Computed values

## orthorhombic MnCr2MoO8 in #65
r2SCAN+U results
real permittivity ε′ at 633 nm: 8.3
imaginary dielectric function ε2(633 nm): 5.3

## monoclinic Sr3Ag2Si4 in #12
DFT (r2SCAN) results
real permittivity ε′ at 633 nm: 5.1
imaginary dielectric function ε2(633 nm): 13

## orthorhombic Ca5CuAg2 in #55
DFT (r2SCAN) results
real permittivity ε′ at 633 nm: -12
imaginary dielectric function ε2(633 nm): 7.7

## rhombohedral ScMgPd4Ga2 in #166
DFT (r2SCAN) results
real permittivity ε′ at 633 nm: -0.48
imaginary dielectric function ε2(633 nm): 11

## tetragonal LaAuZnGa2 in #119
DFT (r2SCAN) results
real permittivity ε′ at 633 nm: 3.2
imaginary dielectric function ε2(633 nm): 17

## cubic Ca4Pt in #221
DFT (r2SCAN) results
real permittivity ε′ at 633 nm: -8.4
imaginary dielectric function ε2(633 nm): 6.1

## orthorhombic MoIrPt2 in #25
DFT (r2SCAN) results
real permittivity ε′ at 633 nm: -3.1
imaginary dielectric function ε2(633 nm): 47

## Zr2SiP3 in P-4m2
DFT (r2SCAN) results
real permittivity ε′ at 633 nm: 11
imaginary dielectric function ε2(633 nm): 17

## rhombohedral LaAgAu4Ga2 in #166
DFT (r2SCAN) results
real permittivity ε′ at 633 nm: -10
imaginary dielectric function ε2(633 nm): 17

## rhombohedral tungsten diboride (WB2) in #166
DFT (r2SCAN) results
real permittivity ε′ at 633 nm: -2.7
imaginary dielectric function ε2(633 nm): 14

## tetragonal SrRh4Sn6 in #121
DFT (r2SCAN) results
real permittivity ε′ at 633 nm: 18
imaginary dielectric function ε2(633 nm): 24

## In6SnBi in P4/mmm
DFT (r2SCAN) results
real permittivity ε′ at 633 nm: -37
imaginary dielectric function ε2(633 nm): 25

## Ag7Au3In2 in Cmmm
DFT (r2SCAN) results
real permittivity ε′ at 633 nm: -20
imaginary dielectric function ε2(633 nm): 7.9

## hexagonal SnTa3S8 in #186
DFT (r2SCAN) results
real permittivity ε′ at 633 nm: 5.1
imaginary dielectric function ε2(633 nm): 8.3

## Mg4In2Ga in Immm
DFT (r2SCAN) results
real permittivity ε′ at 633 nm: -29
imaginary dielectric function ε2(633 nm): 35

## rhombohedral Ti2PS2 in #166
r2SCAN+rVV10 results
real permittivity ε′ at 633 nm: 4.6
imaginary dielectric function ε2(633 nm): 10